Compound, Theory, q_Hirshfeld(Ta) in product 1 [e], d(N–H) of the new bond in the second product [Å], Mayer bond index for the N-H bond formed in the second product, net charge on N in the second product from Hirshfeld population analysis [e]
the gas-phase abstraction Ta(CH3O)5 + NH2 → Ta(CH3O)4(HCHO) + NH3, ωB97X-D3(BJ), 0.88, 1.01, 1.00, -0.33